Calculated properties

Ga2AlPAs2 (C2), Pb substituting for Ga (next to 3 As and 1 P), 1 in 12; vdW-DF2 (remark: doubtful: it includes the strain energy of another functional's geometry); substitution energy E_sub 1.7 eV
HfSn3SSe7 (P3m1), Sb substituting for Se (site 4 of 7), 1 in 21; optB88-vdW (remark: doubtful: it includes the strain energy of another functional's geometry); substitution energy E_sub 1.5 eV
La2AgBi intermetallic (P4/mmm), Cu_Ag, 1/8 substitution; optB88-vdW (remark: doubtful: it includes the strain energy of another functional's geometry); substitution energy E_sub 0.4 eV
ilmenite-type ZnSiO3, Ge_Si, 1/8 substitution; vdW-DF-C09 (remark: doubtful: it includes the strain energy of another functional's geometry); substitution energy E_sub 3.5 eV
stannite Cu2CdSnS4 (I-42m), Pd substituting for Sn, 1 in 4; r2SCAN+D3(BJ); substitution energy E_sub 1.9 eV
2H-WS2 (P63/mmc), Au substituting for W, 1 in 8; SCAN (remark: doubtful: it includes the strain energy of another functional's geometry); substitution energy E_sub 6.3 eV
zinc-blende HgSe, Ti_Hg, 1/16 substitution; PBEsol; substitution energy E_sub -0.9 eV
CdZnI4 (P-4m2), Te substituting for I (next to 2 Cd), 1 in 16; r2SCAN+D3(BJ); substitution energy E_sub 1.8 eV
L12 PdCu3 (Pm-3m), In substituting for Pd, 1 in 8; HSE06 (remark: doubtful: it includes the strain energy of another functional's geometry); substitution energy E_sub 0.2 eV
MgZn2WO6 (R3), Cu substituting for Zn (3-fold site), 1 in 8; HSE06 (remark: doubtful: it includes the strain energy of another functional's geometry); substitution energy E_sub 2.1 eV
sphalerite (ZnS), Mg_Zn, 1/16 substitution; vdW-DF-C09 (remark: doubtful: it includes the strain energy of another functional's geometry); substitution energy E_sub -1.2 eV
ScVCr2O6 (R3), Ni substituting for Cr (site 1 of 2), 1 in 8; r²SCAN (remark: doubtful); substitution energy E_sub 2.7 eV
AgNCO (R-3), As_N, 1/12 substitution; PBEsol; substitution energy E_sub 2.1 eV
Li2CaMgCl6 (lithium calcium magnesium chloride) (R3), Zn_Ca, 1/4 substitution; r2SCAN+rVV10; substitution energy E_sub 4.4 eV
defect stannite ZnGa2Se4, Ge_Ga, 1/10 substitution; HSE06 (remark: doubtful: it includes the strain energy of another functional's geometry); substitution energy E_sub 2.0 eV
Cs2BaCd2Se4 (cesium barium cadmium selenide) (C2/m), Cl_Se (3-fold site), 1/12 substitution; PBEsol; substitution energy E_sub 0.2 eV
Ge3Si5 (I-42m), As substituting for Ge (site 1 of 2), 1 in 24; PBEsol (remark: doubtful); substitution energy E_sub 0.4 eV
Hf2Sn2S3Se5 (P3m1), As_Se (site 3 of 5), 1/15 substitution; MACE-MPA-0+D3(BJ) (machine-learned potential); substitution energy E_sub 1.8 eV
Cd2Hg2ZnS5 (cadmium mercury zinc sulfide) (F222), Ga_Hg, 1/6 substitution; TM (remark: doubtful: it includes the strain energy of another functional's geometry); substitution energy E_sub -0.5 eV
Ba2AgO6I (R-3), Br substituting for I, 1 in 4; PBEsol; substitution energy E_sub 3.6 eV
Ba3Ta2O7 (barium tantalum oxide) (I4/mmm), Y_Ta, 1/4 substitution; r²SCAN; substitution energy E_sub -2.9 eV
Ag5Cu3 intermetallic (P4/mmm), Au_Ag (site 2 of 3), 1/20 substitution; HSE06 (remark: doubtful: it includes the strain energy of another functional's geometry); substitution energy E_sub -0.3 eV
Ga2SiS (I-42d), Ge substituting for Ga, 1 in 20; vdW-DF2 (remark: doubtful: it includes the strain energy of another functional's geometry); substitution energy E_sub 1.3 eV
Ca2LaSe3 (P-3m1), Br substituting for Se (next to 3 Ca and 3 La), 1 in 12; PET-OMAD-S (machine-learned potential); substitution energy E_sub 0.9 eV